Simulation summary

Task: estimate the GFN1-xTB (tight binding) result for a substitutional P impurity at the Se site in a sheet of WSe2 (tungsten diselenide) (1 in every 24 substituted).
Answer: calculated largest energy gap near the Fermi level 1.976 eV and calculated gap between the highest occupied and lowest unoccupied levels 0.000 eV